hybrid DFT (HSE06) gives monoclinic Gd1 I6 Na3 in C2, no. 5 a calculated band gap of 4.0 eV. hybrid DFT (HSE06) gives tetragonal Ag2 B1 In1 Se4 in I$\bar{4}$, no. 82 a calculated band gap of 1.5 eV. an optimally tuned hybrid with spin-orbit coupling predicts that tetragonal Ga2 Ge1 Te1 in I$\bar{4}$2d, no. 122 has a calculated band gap of 0.9 eV. DD-r²SCANH with spin-orbit coupling gives Ruddlesden–Popper Ba$_{3}$Sn$_{2}$O$_{7}$ a calculated band gap of 4.7 eV. hybrid DFT (HSE06) gives tetragonal Ba24 O40 Sn7 Ti1 in I$\bar{4}$m2, no. 119 a calculated band gap of 3.1 eV. hybrid DFT (HSE06) predicts that monoclinic Au2 Hg1 S1 Se3 Sn1 in Cm, no. 8 has a calculated band gap of 0.9 eV. evGW0 gives trigonal Bi4 Mg1 Te7 in P$\bar{3}$m1, no. 164 a calculated band gap of 0.9 eV. hybrid DFT (HSE06) gives trigonal Ga3 Ge2 O14 Sb1 Sr3 in P321, no. 150 a calculated band gap of 5.1 eV. evGW0 predicts that tetragonal As2 Mg4 P1 Rb1 in P4/mmm, no. 123 has a calculated band gap of 2.5 eV. hybrid DFT (HSE06) predicts that ZnZrNb2O8 in C2/c has a calculated band gap of 4.9 eV. QSGW gives GeS in Cmcm a calculated band gap of 1.2 eV. Experimentally, GeS (Pnma) has a band gap of 1.7 eV (approximate value). hybrid DFT (HSE06) gives monoclinic Cu3 K1 O32 W8 Y4 in C2, no. 5 a calculated band gap of 2.6 eV. DFT (r2SCAN) gives monoclinic Ca1 Ge1 O8 P2 in C2/c, no. 15 a calculated band gap of 5.2 eV. r²SCAN+U predicts that monoclinic Ca1 Fe1 La1 Mo1 O6 in P2$_{1}$, no. 4 has a calculated band gap of 1.0 eV. hybrid DFT (HSE06) predicts that orthorhombic Br2 C3 Ca3 in Cmcm, no. 63 has a calculated band gap of 2.0 eV. G0W0 with spin-orbit coupling predicts that monoclinic Ga4 O8 Sn1 in C2/m, no. 12 has a calculated band gap of 4.8 eV.